First-principles data

| formula | symmetry | system | method | remark | result |
|---|---|---|---|---|---|
| TiMo3S6Te2 | P3m1 | (0001) plane strained biaxially by +1.6% | r²SCAN | - | electronic DOS in a window of about ±0.4 eV centered on the Fermi energy 0.235 states/eV per atom |
| Co2NiCu2Al5 | Cm | - | optB86b-vdW | doubtful: it includes the strain energy of another functional's geometry | formation energy from the elements -0.39 eV per atom |
| C2H6Br5SeTa | Cmc2_1 | (100) plane strained biaxially by -0.8% | r2SCAN+D3(BJ) | - | calculated Eg^dir 2.242 eV |
| Ta2CrAg | P4/mmm | - | MACE-MPA-0 (machine-learned potential) | doubtful: it relaxed to a cell whose proportions differ from the given one's by over 8% | volume 16.6 Å^3/atom |